First-principles data

We ran CHGNet 0.3.0+D3(BJ) (machine-learned potential) on Hf₃SnO₈ (#156) (+1.5% biaxial (0001) strain at constant perpendicular cell length) and found that its E(ε) − E(0) is 6.682 meV/atom and its mean in-plane stress σ_∥ (positive = tensile) is 2.277 GPa. When Ti (Fm-3m) is calculated with GGA-PBEsol, the density of states within about 0.2 eV of the Fermi energy is 1.645 states/eV per atom, the average v_F is 3.565 10⁵ m/s, the polycrystalline shear modulus in the Voigt-Reuss-Hill approximation is 37.88 GPa, the modulus of elasticity (Hill average) is 102.4 GPa, the elastic stiffness constant C11 is 140.2 GPa and the elastic stiffness constant C12 is 102.1 GPa. In experiments on Ti (P63/mmc), the shear modulus is 43.8 GPa (293 K, isotropic aggregate). In experiments on Ti (hcp, P63/mmc), the Young's modulus is 117 GPa. We ran GGA-PBEsol on FeAlBi₂O₆ (#146) ([0001] axis strained uniaxially by -1.5%) (remark: not the ground state) and found that its atomic volume is 12 Å3/atom. We ran DFT-LDA on NiPdPt₂Fe₂ (#8) ([100] axis strained uniaxially by +2.4%) and found that its density of states within about 0.2 eV of the Fermi energy is 0.960 states/eV per atom, its spin polarisation in the vicinity of the Fermi level is -43.20 %, its max. atomic spin moment m_s is 2.785 μ_B, its E(ε) − E(0) is 5.196 meV/atom and its axial stress under uniaxial loading (tensile positive) is 5.413 GPa. We ran PW91 on AlN (F-43m) and found that its polycrystalline shear modulus in the Voigt-Reuss-Hill approximation is 121.7 GPa, its modulus of elasticity (Hill average) is 302.3 GPa, its elastic stiffness constant C11 is 284.6 GPa, its elastic stiffness constant C12 is 150.1 GPa and its elastic stiffness constant C44 is 180.9 GPa. When AlN (P63mc) is measured, the shear modulus is 131 GPa and the Young's modulus is 308 GPa (298 K). When GaAl₂P₂As (#156) (biaxially strained by +3% in the (101̄0) plane) is calculated with PBE0@PBE, the calculated E_g^dir is 2.486 eV. We ran SevenNet-l3i5 (machine-learned potential) on Ta₂NaKS₆ (#123) and found that its lowest ω_opt(Γ) (< 0 if imaginary) is -74.27 cm⁻¹. We ran r²SCAN+D3(BJ)-ATM on a sheet of HfSeTe and found that its electron affinity χ is 4.7 eV. When PdNiSi2 (P21/m) is calculated with GGA-PBEsol, the atomic volume is 13 Å3/atom. We ran SevenNet-0 (machine-learned potential) on Cu₄GeSiO₈ (#82) (remark: doubtful: it relaxed to a cell whose proportions differ from the given one's by over 8%; without LO-TO splitting) and found that its highest optical phonon frequency at Γ is 776 cm⁻¹. When InGa4AlP6 (Cm) (+1.5% biaxial strain in the (100) plane) is calculated with GGA-PBE, the calculated E_g^dir is 1.360 eV. We ran PW91 on NbMoN₂ (#141) (remark: doubtful: it includes the strain energy of another functional's geometry) and found that its E − E(P6̄m2) is 86.84 meV/atom.